{"compound": "LuMgSn2", "space_group": "P4/nmm", "method": "HSE06 hybrid DFT", "lowest optical phonon at the zone centre (negative if imaginary) [cm⁻¹]": 54.72}
{"compound": "La2Fe17", "space_group": "R-3m", "method": "DFT (PBEsol)", "density of states within about 0.4 eV of the Fermi level [states/eV per atom]": 1.425, "spin polarisation near the Fermi level [%]": -5.32, "largest spin moment on one atom [μB]": 2.442}
{"compound": "RbPrS2", "space_group": "R-3m", "method": "PBEsol+U+SOC", "largest spin moment on one atom [μB]": 1.863, "largest orbital moment on one atom, in size [μB]": 1.117}
{"compound": "InSiP", "space_group": "R3m", "method": "DFT (PBEsol)", "elastic constant C13 [GPa]": 37.06, "elastic constant C33 [GPa]": 158.0, "elastic constant C44 [GPa]": 32.49, "Poisson's ratio (Hill average)": 0.271, "Vickers hardness (empirical estimate) [GPa]": 5.933, "longitudinal speed of sound in a polycrystal [km/s]": 5.514}
{"compound": "Bi2WO6", "space_group": "C2/m", "system": "-3% biaxial strain in the (100) plane, other dimensions held", "method": "DFT (PBEsol)", "remark": "doubtful", "hole mass (harmonic mean over directions) [m_e]": 2.181}
{"compound": "TiGaCl6", "space_group": "R-3", "method": "SevenNet-0 (machine-learned potential)", "lowest optical phonon at the zone centre (negative if imaginary) [cm⁻¹]": 34.00}
{"compound": "CaAl2As2", "space_group": "P63/mmc", "method": "DFT (PBEsol)", "shear modulus (Hill average) [GPa]": 40.29, "Young's modulus (Hill average) [GPa]": 99.38, "elastic constant C11 [GPa]": 122.0, "elastic constant C12 [GPa]": 34.99, "elastic constant C13 [GPa]": 33.47}
{"compound": "InAl2B2Sb4As", "space_group": "Imm2", "method": "r2SCAN meta-GGA", "hole mass (harmonic mean over directions) [m_e]": 0.164}
{"compound": "Mg2CdCo4O7", "space_group": "R3m", "method": "r2SCAN meta-GGA", "calculated band gap [eV]": 0.0}
{"compound": "K2ZrTaO6", "space_group": "Fm-3m", "method": "HSEsol", "volume [Å³/atom]": 13}
{"compound": "Pb2CdSn2S5", "space_group": "R-3m", "method": "DFT (PBEsol)", "volume [Å³/atom]": 24}
{"compound": "Fe2AgAl3", "space_group": "P4/mmm", "method": "PBEsol+SOC", "calculated band gap [eV]": 0.0}
{"compound": "Ti5FeSn2O", "space_group": "Cm", "method": "SevenNet-0 (machine-learned potential)", "shear modulus (Hill average) [GPa]": 38.86, "Young's modulus (Hill average) [GPa]": 105.2, "Poisson's ratio (Hill average)": 0.353, "longitudinal speed of sound in a polycrystal [km/s]": 5.146, "transverse speed of sound in a polycrystal [km/s]": 2.452, "elastic Debye temperature [K]": 328.2}
{"compound": "tialite (Al2TiO5)", "system": "-1.2% biaxial strain in the (001) plane", "method": "HSE06 hybrid DFT", "calculated smallest direct gap [eV]": 5.038}
{"compound": "Li4Pd2GaAl", "space_group": "P-6m2", "method": "r2SCAN meta-GGA", "volume [Å³/atom]": 16}
{"compound": "ScGaN2", "space_group": "P3m1", "system": "at 1.5 GPa", "method": "DFT (PBEsol)", "change in volume [%]": -0.941}
{"compound": "Nb3Ru4Ti", "space_group": "I4/mmm", "system": "on the lattice of Nb3Ru4Cu", "method": "DFT (PBEsol)", "density of states within about 0.2 eV of the Fermi level [states/eV per atom]": 1.261}
{"compound": "CaLa2CoBi", "space_group": "Imma", "system": "+0.5% biaxial strain in the (001) plane", "method": "DFT (PBEsol)", "density of states within about 0.2 eV of the Fermi level [states/eV per atom]": 0.687, "energy relative to the unstrained cell [meV/atom]": 0.470, "mean in-plane stress, positive in tension [GPa]": 0.510}
{"compound": "Pd2AsTe3", "space_group": "P-3m1", "method": "HISS", "calculated band gap [eV]": 0.0}
{"compound": "Hf2Mn", "space_group": "C2/m", "method": "HSE12s", "remark": "doubtful: a missing or small moment may come from starting with too little spin, or none", "density of states within about 0.2 eV of the Fermi level [states/eV per atom]": 0.903}
{"compound": "FePd3Au", "space_group": "Cmcm", "method": "DFT (PBEsol)", "remark": "without LO-TO splitting", "highest zone-center phonon [cm-1]": 216}
{"compound": "PtCoCu6", "space_group": "P4/mmm", "system": "+1.6% biaxial strain in the (001) plane", "method": "PET-OMat-S (machine-learned potential)", "volume [Å³/atom]": 12}
{"compound": "MnCo", "space_group": "P4/mmm", "method": "WC", "remark": "not the ground state; doubtful: it includes the strain energy of another functional's geometry", "energy relative to the CsCl type structure [meV/atom]": 20.10}
{"compound": "Ti2MnFeCu2Al2", "space_group": "P-4m2", "method": "DFT (PBEsol)", "magnetic moment [μB/atom]": 0.0}
{"compound": "MnFe14Co", "space_group": "Cmmm", "system": "+1% uniaxial strain along [100], other dimensions held", "method": "DFT (PBEsol)", "calculated band gap [eV]": 0.0}
{"compound": "MgC2", "space_group": "P42/mnm", "system": "+1.5% biaxial strain in the (110) plane", "method": "rSCAN", "remark": "doubtful", "hole mass (harmonic mean over directions) [m_e]": 1.532}
{"compound": "1T-TiSe2", "space_group": "P-3m1", "system": "at 4 GPa, started as octahedral (1T)", "method": "r²SCAN+rVV10", "remark": "doubtful: it includes the strain energy of another functional's geometry", "enthalpy relative to the R-3m structure [meV/atom]": -77.21}
{"compound": "Mo2Rh3Co3", "space_group": "Amm2", "method": "TM", "calculated band gap [eV]": 0.0}
{"compound": "Y3VCo8", "space_group": "R3m", "method": "r2SCAN meta-GGA", "calculated band gap [eV]": 0.0}
{"compound": "AsCl5", "space_group": "C2/m", "system": "at 1.5 GPa", "method": "TASK", "remark": "doubtful", "hole mass (harmonic mean over directions) [m_e]": 1.373}
{"compound": "CdZn2O3", "space_group": "P3m1", "method": "DFT (PBEsol)", "density [g/cm³]": 6.114, "mean distance to the nearest neighbour [Å]": 1.994, "lattice constant a [Å]": 3.310, "lattice constant c [Å]": 8.336, "mean distance from the O site to its 4 nearest neighbours [Å]": 2.052}
{"compound": "SnTeSe", "space_group": "Pmn21", "method": "r2SCAN meta-GGA", "bulk modulus [GPa]": 27}